Task: estimate the DFT-r2SCAN result for Zn on the In site (ZnIn) in cubic InNbTi<sub>2</sub> in Fm-3m (1 of 8 replaced).
Answer: unit-cell parameter a 6.570 angstrom, average distance from the dopant site to its 8 nearest neighbors 2.765 angstrom and volume change per atom -1.111 %